Simulation summary

Formula; Space group; Functional; ΔH_f [eV atom⁻¹]
LaCu₂; P6/mmm; PBE0; -0.21
Ba5Ta4O15; P-3m1; r2SCAN+rVV10; -3.38